r2SCAN+rVV10 predicts that the band of the Si-H stretch of SiH bonded to three Rh (one mode per cell) at the reacting site before the step SiH3* → SiH2* + H* (earlier: SiH4 dissociates at its bond to H) on clean Rh(111) (supercell cross-section 1.0 nm²) (remark: not checked against measurements; two H had left the Si atom beforehand, which the equation doesn't show) has an IR intensity per cell from the dynamic dipole normal to the surface of 38 km/mol.
DFT-PBEsol predicts that the band of the antisymmetric C-H stretch of CH2 bonded to N and Ru (one mode per cell) at the reacting site after the step NMe2* → MeN=CH2* + H* (earlier: NMe2 is adsorbed alone) on clean Ru(0001) (supercell cross-section 1.0 nm²) (remark: not checked against measurements; the product may have lower forms) has an IR intensity per cell from the dynamic dipole normal to the surface of 0.0 km/mol.
r2SCAN+rVV10 gives the band of the scissor of NH2 bonded to two Hf (3 modes per cell) at the reacting site before the step N-H* + HfCl4 → N-HfCl3* + HCl on monoclinic HfO2(001) surface after amination, with 3.8 bridging NH2 per nm² and 3.8 bridging OH per nm² (supercell cross-section 1.1 nm²) (remark: not checked against measurements) an IR intensity per cell from the dynamic dipole normal to the surface of 67 km/mol.
rev-vdW-DF2 predicts that the band of the antisymmetric deformation of CH3 bonded to C (4 modes per cell) at the reacting site after the step O-H* + Hf(MeCp)2Me(OMe) → O-Hf(MeCp)2Me* + MeOH on α-cristobalite SiO2(101) slab bearing 4.9 single silanols (≡Si-OH) per square nanometer of surface (supercell cross-section 1.6 nm²) (remark: not checked against measurements; the product may have lower forms) has an IR intensity per cell from the dynamic dipole normal to the surface of 13 km/mol.
rev-vdW-DF2 gives the band of the Si-O stretch of OH bonded to Si (mixed with the bend of OH bonded to Si; motion of the slab's own bonds; the lower in wavenumber of 2 such; one mode per cell) at the reacting site after the step H2O(g) → OH* + H* (at the two atoms of one dimer (bare Si and bare Ge)) on otherwise hydrogen-saturated 2×1 silicon (001) surface (supercell cross-section 2.4 nm²) (remark: not checked against measurements; the product may have lower forms) an IR intensity per cell from the dynamic dipole normal to the surface of 81 km/mol.
r2SCAN+rVV10 predicts that the band of the symmetric Mo-F stretch of F bonded to Mo (one mode per cell) at the reacting site after the step O-MoF5* + H2O → O-MoF4(OH)* + HF (earlier: MoF6 binds at O-H and loses F as HF) on hydroxylated α-Al2O3(0001) slab bearing 15.3 bridging OH per square nanometer of surface (supercell cross-section 1.4 nm²) (remark: not checked against measurements; the product may have lower forms; less sure, as it couples to atoms that were held) has an IR intensity per cell from the dynamic dipole normal to the surface of 37 km/mol.
DFT-PBEsol gives the band of the bend of OH bonded to Ga and In (the 4th highest in wavenumber of 5 such; one mode per cell) at the reacting site after the step O-SiH2(NEt2)* + H2O → O-SiH2(OH)* + HNEt2 (earlier: SiH2(NEt2)2 binds at O-H and loses NEt2 as HNEt2) on amorphous InGaZnO4 surface with 6.9 OH groups per nm² (supercell cross-section 1.2 nm²) (remark: not checked against measurements; one small patch, and a learned potential made the glass; the product may have lower forms; rough, from few k-points) an in-plane IR intensity per cell (x + y) of 190 km/mol.
rev-vdW-DF2 predicts that the band of the Hf-Cl stretch of Cl bonded to Hf and Ir (one mode per cell) at the reacting site after the step HfCl4 → HfCl3* + Cl* on clean Ir(111) (supercell cross-section 1.0 nm²) (remark: not checked against measurements; the product may have lower forms) has an IR intensity per cell from the dynamic dipole normal to the surface of 0.6 km/mol.
rev-vdW-DF2 predicts that the band of the symmetric Si-C stretch of CH3 bonded to Si (mixed with the Al-N stretch of NH bonded to Al and Si; Si-N stretch of NH bonded to Al and Si; the lower in wavenumber of 2 such; one mode per cell) at the reacting site after the step N-H* + SiMe3(NMe2) → N-SiMe3* + HNMe2 on (NH2 + H)/AlN(10-10) at full coverage (one NH2 atop each surface Al, one H atop each surface N) (supercell cross-section 0.9 nm²) (remark: not checked against measurements; the product may have lower forms; less sure, as it couples to atoms that were held) has an IR intensity per cell from the dynamic dipole normal to the surface of 2.9 km/mol.
rev-vdW-DF2 gives the band of the skeletal bend at C bonded to Al and O (mixed with the skeletal bend at Al bonded to 9 Al and C; one mode per cell) at the reacting site after the step Ru(dmbd)(CO)3 → Ru(dmbd)(CO)2* + CO* (dmbd = 2,3-dimethylbutadiene) on clean Al(111) (supercell cross-section 1.1 nm²) (remark: not checked against measurements; the product may have lower forms) an IR intensity per cell from the dynamic dipole normal to the surface of 0.2 km/mol.
r2SCAN+rVV10 predicts that the band of the skeletal bend at Sn bonded to six O (mixed with the Hf-O stretch of O bonded to Hf and three Sn; skeletal bend at Hf bonded to three Cl and three O; one mode per cell) at the reacting site after the step HfCl4 → HfCl3* + Cl* on clean SnO2(110) (rutile) (supercell cross-section 1.3 nm²) (remark: not checked against measurements; the product may have lower forms; less sure, as it couples to atoms that were held) has an IR intensity per cell from the dynamic dipole normal to the surface of 7.8 km/mol.
DFT-PBEsol predicts that the band of the rock of NH2 bonded to Si (mixed with the motion of the slab's own bonds; 7 modes per cell) at the reacting site before the step N-H* + HfI4 → N-HfI3* + HI on β-phase Si3N4 (0001) surface with areal densities of 6.0 NH2/nm² and 6.0 NH/nm² (supercell cross-section 1.5 nm²) (remark: not checked against measurements; rough, from few k-points) has an in-plane IR intensity per cell (x + y) of 1300 km/mol.